DFT results

When 1T-platinum diselenide (P3̄m1, #164) (+2% (0001) biaxial strain) is calculated with LDA (remark: without LO-TO splitting), the top zone-centre optical mode is 219 1/cm.
When orthorhombic niobia (Pmmn, #59) (+2% strain along [001], no Poisson relaxation) is calculated with CHGNet 0.3.0 (machine-learned potential) (remark: without LO-TO splitting), the top zone-centre optical mode is 861 1/cm. Measurements on unstrained Nb2O5 (H, P2/m) find a highest zone-centre phonon of 995 cm⁻¹ (298 K).
When tetragonal ordered Cd₀.₅Hg₀.₅S (P4̄m2, #115) (-2.25% equibiaxial strain in (001), other strain components zero) is calculated with PBEsol (remark: without LO-TO splitting), the top zone-centre optical mode is 300 1/cm.
When tetragonal PbSrTi₂O₆ (P4/mmm, #123) (lattice parameters set to BaSrTi₂O₆ values) is calculated with PET-OMAD-S (machine-learned potential) (remark: without LO-TO splitting), the top zone-centre optical mode is 741 1/cm.
When tetragonal Ag₂HgSiTe₄ (I4̄2m, #121) is calculated with SevenNet-0 (machine-learned potential) (remark: without LO-TO splitting), the top zone-centre optical mode is 314 1/cm.
When Cs2RbBiH6 (Fm-3m) is calculated with PET-MAD-S 1.6 (machine-learned potential) (remark: without LO-TO splitting), the top zone-centre optical mode is 1223 1/cm.
When B1 strontium telluride is calculated with PET-OMat-S (machine-learned potential) (remark: without LO-TO splitting), the top zone-centre optical mode is 110 1/cm.
We ran PBE on a sheet of TaS2 (+4% biaxial strain in its plane) (remark: without LO-TO splitting) and found that its top zone-centre optical mode is 375 1/cm.